Benchmark for Nb4VSe8 (P63/mmc)

Lattice constant c. Calculations give 12.57 Å with PBEsol and 12.82 Å with r2SCAN. In the lab it is 12.66 Å (Co1/4NbSe2 type, powder).